DFT results

MS-B86bl predicts that VTe2 in P63mc has a calculated Eg of 0.0 eV.
WC predicts that Cs4Mg2SnSi in Amm2 has a calculated minimum direct band gap of 0.319 eV.
HSE06 predicts that Sr2HfTiO6 in P4/mmm (at 7.5 GPa) has a lowest photon energy hν with α ≥ 10 μm⁻¹ of 4.865 eV, a R at 589 nm of 12.12 %, an index of refraction at 589 nm of 2.068, a k (589 nm) of 0.000, an index of refraction at 193 nm of 1.959 and a k (193 nm) of 0.771.
rev-vdW-DF2 predicts that Nb3Se2 in I4/mmm (+3% biaxial strain in the (001) plane) has a mean atomic volume of 20 Å3/atom.
PBEsol predicts that Mo3VS8 in P-6m2 (+1.5% biaxial strain in the (0001) plane) has an electronic density of states near the Fermi level (within about 0.4 eV) of 0.172 states/eV per atom, a spin polarization P close to the Fermi level of -18.51 % and a largest atomic spin magnetic moment of 0.625 μB.
SevenNet-0 (machine-learned potential) predicts that Ba2Ru2O7 in Fd-3m has a lowest ω_opt(Γ) (< 0 if imaginary) of -57.40 cm-1.
GW (G₀W₀@r²SCAN) gives La6WO12 in R-3 a calculated Eg of 5.0 eV.
MEAM (force field) gives AgCu in R-3m (+1.5% uniaxial strain along [0001]) a strain energy of 1.457 meV atom⁻¹ and a uniaxial stress σ (positive in tension) of 2.129 GPa.
r²SCAN predicts that Sr2AuPd3Ga4 in P-4m2 has a mean atomic volume of 20 Å3/atom.
TM predicts that RuPt3Al4 in P4/mmm has a heat of formation of -0.9 eV/atom.
r²SCAN predicts that Mn2CoPt2Pd3 in Amm2 (at 5 GPa) has a magnetic moment of 1.4 μB/atom.
rSCAN predicts that BrI in Cmcm has an effective mass of electrons of 0.78 m_e.
SevenNet-l3i5 (machine-learned potential) gives ScNb4Fe5 in P4/mmm (+1.2% uniaxial strain along [100]) a mean atomic volume of 15 Å3/atom.
optB88-vdW gives Na3PSe4 in Pmn21 a calculated Eg of 1.8 eV.
PBEsol gives Cd8Mg2SeSTe8 in P1 (at 3 GPa) a calculated Eg of 1.0 eV.
optB88-vdW predicts that CoPdNi6 in P-6m2 has a magnetic moment of 0.7 μB/atom.